Simulation summary

otherwise H-covered Si(001)-2×1, reaction NH3(g) → NH2* + H* (dissociative adsorption; NH2 goes to the Si atom and H to the Ge atom) at the two atoms of one dimer (bare Si and bare Ge), 2.36 nm² cell
functional: r²SCAN+rVV10
transition-state interatomic distance of the N–Si bond made in the reaction: 1.84 Å
transition-state interatomic distance of the H–Ge bond made in the reaction: 1.81 Å
R(N-H) in the transition-state geometry, bond broken: 1.46 Å
lower bound on the imaginary mode frequency at the first-order saddle point: 1312 cm^-1

clean silicon (001) surface with the 2×1 reconstruction, reaction NH3(g) → NH2* + H* (dissociative adsorption) at facing atoms of two dimer rows (bare Si and bare Si), lateral cell size 2.36 nm²
functional: r²SCAN+rVV10
TS bond length of the new N-Si bond: 1.87 Å
TS bond length of the new H-Si bond: 1.82 Å
saddle-point distance R(N···H) of the bond broken in the reaction: 1.53 Å
saddle-point imaginary-mode frequency (lower bound): 1274 cm^-1

4H-SiC(000-1) with bilayer-height steps and H termination away from the reaction site, reaction N2(g) → N2* (addition to dangling bonds; one N atom bonds to each site) at an atom of a step's edge and the lower terrace's nearest (bare Si and bare C), lateral cell area of 2.62 nm²
functional: r²SCAN+rVV10
transition-state interatomic distance of the N–Si bond made in the reaction: 2.64 Å
transition-state interatomic distance of the N–C bond made in the reaction: 3.24 Å
lower bound on the imaginary mode frequency at the first-order saddle point: 111 cm^-1

amorphous Si3N4 with 4.3×10¹⁴ cm⁻² NH2 and 4.3×10¹⁴ cm⁻² NH, reaction Ta(NtBu)(NMe2)3 → TaC10H27N4* (in which the surface's N-Si bond parts; Ta(NtBu)(NMe2)3 = (tert-butylimido)tris(dimethylamido)tantalum), slab cell with a surface area of 1.16 nm²
functional: r²SCAN+rVV10
remark: one patch of a glass that a learned potential made; the slab has a lower form
d_TS(N–Si) of the bond formed in the reaction: 2.50 Å
N–Si separation at the saddle point for the bond that breaks: 2.16 Å
minimum possible magnitude of the transition state's imaginary frequency: 171 cm^-1